monoclinic HfO2 (P21/c, no. 14), H interstitial paired with substitutional Y on the Hf site, energetically preferred configuration in each charge state by HSEsol (remark: not checked against measurements) -> donor level (+/0) above Ev 0.24 eV, ∂(ε(+1/0) − E_VBM)/∂P 8 meV/GPa, d[EC − ε(+1/0)]/dP 3 meV/GPa